| Formula | Symmetry | System | lab value | Theory | Remark | Result |
|---|---|---|---|---|---|---|
| ScPdGe | P-62m | in the TiPdGe lattice | - | DFT-HSE06 | - | D(E) averaged from about 0.2 eV below to about 0.2 eV above EF 0.414 states/eV per atom |
| Ca3In2Al | P4/mmm | - | - | BEEF-vdW | - | D(E) averaged from about 0.2 eV below to about 0.2 eV above EF 0.506 states/eV per atom |
| MgZr2Zn | P4mm | - | - | DFT-PBEsol | - | D(E) averaged from about 0.2 eV below to about 0.2 eV above EF 0.723 states/eV per atom; Fermi-surface average of vF 3.478 10⁵ m/s; Hill shear modulus 37.59 GPa; aggregate Young's modulus Y (VRH) 97.07 GPa; elastic tensor component C11 119.2 GPa; elastic tensor component C12 45.68 GPa |
| InAl3N3Sb | Pm | - | - | DFT-HSE06 | - | D(E) averaged from about 0.2 eV below to about 0.2 eV above EF 0.120 states/eV per atom |
| Ta3TiN2 | P3m1 | - | - | WC | - | D(E) averaged from about 0.2 eV below to about 0.2 eV above EF 0.414 states/eV per atom |
| full-Heusler Co2MnGa | - | - | ordered moment 3 μB (L21, for Mn) | LDA+SOC | - | D(E) averaged from about 0.2 eV below to about 0.2 eV above EF 0.584 states/eV per atom; largest local magnetic moment (spin contribution) 2.591 μ_B; largest magnitude of the atomic orbital moment μL 0.019 μ_B |
| V2NbMoC3 | R3m | - | - | DFT (LDA) | - | D(E) averaged from about 0.2 eV below to about 0.2 eV above EF 0.578 states/eV per atom |
| In2Ga2N3As | Pmm2 | in the In2Al2N3As lattice | - | DFT (LDA) | - | D(E) averaged from about 0.2 eV below to about 0.2 eV above EF 0.109 states/eV per atom |
| OsO2 (osmium dioxide) | P4_2/mnm | +1.8% shear deformation between [110] and [001] | - | DFT-PBEsol | doubtful: the average over energy may be far from the value at the Fermi level itself, and can even change the other way | D(E) averaged from about 0.2 eV below to about 0.2 eV above EF 0.512 states/eV per atom |
| CuAlSn2O6 | R3 | - | - | DFT-PBEsol | - | D(E) averaged from about 0.2 eV below to about 0.2 eV above EF 0.689 states/eV per atom; Hill shear modulus 73.26 GPa; aggregate Young's modulus Y (VRH) 192.1 GPa; elastic tensor component C11 315.7 GPa; elastic tensor component C12 154.7 GPa; elastic tensor component C13 96.40 GPa |
| AgTeF6 | Fm-3m | - | - | vdW-DF-cx | - | D(E) averaged from about 0.2 eV below to about 0.2 eV above EF 0.164 states/eV per atom; Hill shear modulus 11.28 GPa; aggregate Young's modulus Y (VRH) 31.29 GPa; elastic tensor component C11 96.50 GPa; elastic tensor component C12 21.21 GPa; elastic tensor component C44 3.45 GPa |
| In3BN2P2 | P-4m2 | - | - | LAK | - | D(E) averaged from about 0.2 eV below to about 0.2 eV above EF 0.073 states/eV per atom |
| CaInAlGe2 | P3m1 | - | - | rev-vdW-DF2 | - | D(E) averaged from about 0.2 eV below to about 0.2 eV above EF 0.133 states/eV per atom |
| VTi2SiC4 | P3m1 | in the WTi2SiC4 lattice | - | DFT (LDA) | - | D(E) averaged from about 0.2 eV below to about 0.2 eV above EF 0.471 states/eV per atom |
| SnSiGe2 | P3m1 | at p = 4.5 GPa | - | MS2 | - | D(E) averaged from about 0.2 eV below to about 0.2 eV above EF 0.058 states/eV per atom |
| HfIrPdIn | F-43m | - | - | rMS-RPBEl | - | D(E) averaged from about 0.2 eV below to about 0.2 eV above EF 0.554 states/eV per atom; Fermi-surface average of vF 4.999 10⁵ m/s |
| Ta2Si3C5 | P3m1 | uniaxially strained by -2.25% along [0001] | - | DFT-HSE06 | - | D(E) averaged from about 0.2 eV below to about 0.2 eV above EF 0.228 states/eV per atom; strain energy 6.937 meV/atom; applied uniaxial stress (σ > 0 for tension) -8.290 GPa |
| Si3C | Imm2 | ε_biax = -4.5% in the (001) plane | - | WC | - | D(E) averaged from about 0.2 eV below to about 0.2 eV above EF 0.222 states/eV per atom |
| Y2Ir3Ga | R-3m | - | - | DFT-PBEsol | - | D(E) averaged from about 0.2 eV below to about 0.2 eV above EF 0.574 states/eV per atom; Hill shear modulus 69.48 GPa; aggregate Young's modulus Y (VRH) 184.6 GPa; elastic tensor component C11 308.6 GPa; elastic tensor component C12 110.6 GPa; elastic tensor component C13 123.0 GPa |
| W3NbC2Si2 | P3m1 | - | - | PBEsol+SOC | - | D(E) averaged from about 0.2 eV below to about 0.2 eV above EF 0.483 states/eV per atom |
| CrB-type tantalum monoboride | - | ε_biax = +1.6% in the (001) plane | - | DFT-HSE06 | - | D(E) averaged from about 0.2 eV below to about 0.2 eV above EF 0.195 states/eV per atom; Fermi-surface average of vF 7.083 10⁵ m/s; strain energy 10.86 meV/atom; avg. in-plane stress (+ = tension) 9.447 GPa |
| MoPtAl2 | P4/mmm | ε_biax = -1% in the (001) plane | - | HSEsol+SOC | - | D(E) averaged from about 0.2 eV below to about 0.2 eV above EF 0.409 states/eV per atom; Fermi-surface average of vF 3.316 10⁵ m/s; strain energy 3.354 meV/atom; avg. in-plane stress (+ = tension) -3.727 GPa |
| CrB-type zirconium monosilicide | - | - | - | SOGGA | - | D(E) averaged from about 0.2 eV below to about 0.2 eV above EF 0.280 states/eV per atom; Fermi-surface average of vF 5.031 10⁵ m/s |
| ZrNbRe2 | P4/mmm | +1.12% shear deformation between [100] and [001] | - | optB88-vdW | - | D(E) averaged from about 0.2 eV below to about 0.2 eV above EF 0.619 states/eV per atom; Fermi-surface average of vF 5.282 10⁵ m/s |
| TaNbCTe2 | C2/m | - | - | DFT-r2SCAN | - | D(E) averaged from about 0.2 eV below to about 0.2 eV above EF 0.219 states/eV per atom |
| GeSc2STe3 | R3m | - | - | rev-vdW-DF2 | - | D(E) averaged from about 0.2 eV below to about 0.2 eV above EF 0.266 states/eV per atom |
| Rh5Pb3 | Cmmm | - | - | PBEsol+SOC | - | D(E) averaged from about 0.2 eV below to about 0.2 eV above EF 0.648 states/eV per atom |
| Hf2TiSSe5 | Cm | at p = 6 GPa | - | rVV10 | - | D(E) averaged from about 0.2 eV below to about 0.2 eV above EF 0.187 states/eV per atom |
| Hf2GaSi3 | R-3m | in the Hf2GaAl3 lattice | - | WC | - | D(E) averaged from about 0.2 eV below to about 0.2 eV above EF 0.571 states/eV per atom |
| AgScZr2 | P4mm | - | - | DFT-HSE06 | - | D(E) averaged from about 0.2 eV below to about 0.2 eV above EF 1.123 states/eV per atom; Fermi-surface average of vF 2.480 10⁵ m/s |
| AgInTe2 (silver indium telluride) | R3m | - | - | r2SCAN+SOC | - | D(E) averaged from about 0.2 eV below to about 0.2 eV above EF 0.121 states/eV per atom |
| Sc4PSb3 | Cmmm | - | - | DFT-PBEsol | - | D(E) averaged from about 0.2 eV below to about 0.2 eV above EF 0.196 states/eV per atom; Hill shear modulus 41.83 GPa; aggregate Young's modulus Y (VRH) 106.6 GPa; polycrystalline Poisson's ratio ν (Hill average) 0.274; longitudinal wave velocity of the polycrystalline aggregate 5.063 km s⁻¹; transverse sound velocity vt of the polycrystalline aggregate 2.825 km s⁻¹ |